First-principles data

PW91 predicts that a substitutional oxygen impurity at the nitrogen site in MoN (space group P6_3/mmc, No. 194) (1 in 16) has a density of states within about 0.4 eV of the Fermi level of 0.458 states/eV per atom. rVV10 predicts that an isolated sheet of ordered GeS0.5Se0.5 (space group Pmc2_1, No. 26) (2 layers) (remark: doubtful) has an electron affinity of 3.54 eV. LDA predicts that CdI2-type HfS2 has a volume of 20.7 Å³/atom. r²SCAN predicts that a neutral vacant silicon site in hexagonal Ta5Si3 (space group P6_3/mcm, No. 193) (32-atom cell) has a mean outward shift of the defect site's first shell of neighbours of 0.001 Å and a largest shift of a host atom of 0.282 Å. PBEsol gives InGaAlPAs2 (space group Pm, No. 6) a density of 4.599 g/cm³, a mean distance to the nearest neighbour of 2.432 Å, a lattice constant a of 7.034 Å, a lattice constant b of 4.054 Å, a lattice constant c of 9.935 Å and a β of the conventional cell of 90.21 °. r²SCAN gives a substitutional chlorine impurity at the sulfur site in a sheet of HfSnS2Se2 (8.33% Cl) (remark: doubtful) a work function of 5.72 eV. r²SCAN predicts that a neutral vacant phosphorus site (next to 1 Al and 3 In) in In2Al2P3As (space group Cm, No. 8) (under +0.5% of biaxial strain in the (001) plane (on the ordered crystal's own axes), 48-atom cell) has a calculated widest gap near the Fermi level of 0.988 eV and a calculated gap between filled and empty levels of 0.000 eV. PBEsol predicts that Ge9Sn2C (space group Cm, No. 8) has a volume of 22.3 Å³/atom. optB88-vdW gives a substitutional bismuth impurity at the selenium site in GeSb2Se2Te2 (space group R-3m, No. 166) (1 in 8) (remark: doubtful: it includes the strain energy of another functional's geometry) a substitution energy of 0.89 eV. r²SCAN gives a substitutional bromine impurity at the sulfur site in ordered GaSe0.5S0.5 (space group P-6m2, No. 187) (25% Br) a calculated gap between filled and empty levels of 0.000 eV. r²SCAN predicts that AlIn3Ga2Sb6 (space group P1, No. 1) has a volume of 32.0 Å³/atom. r2SCAN+D3(BJ) gives InSb(010) (space group Pmmn, No. 59) (15.2 Å film) a calculated band gap of 0.00 eV. Experiment gives bulk InSb (sphalerite, F-43m) a band gap of 0.17 eV (300 K, direct). r²SCAN predicts that P substituting for Se (site 2 of 4) in Cd3Hg3S2Se4 (space group P3m1) (1 in 12) (remark: doubtful: the moment doesn't fit the electron count, so bands are partly filled on this k-mesh) has a net spin moment of the cell of 0.556 μB and a largest spin moment on one atom of 0.074 μB. SevenNet-l3i5 (machine-learned potential) predicts that BaSrTi2O6 (space group R3m, No. 160) has a volume of 13.0 Å³/atom. r2SCAN+SOC gives Ni3In2Bi2 (space group C2/m, No. 12) a density of states within about 0.2 eV of the Fermi level of 0.515 states/eV per atom. LAK predicts that ordered Ta0.5Nb0.5Al3 (space group C2/m, No. 12) has a density of states within about 0.4 eV of the Fermi level of 0.136 states/eV per atom.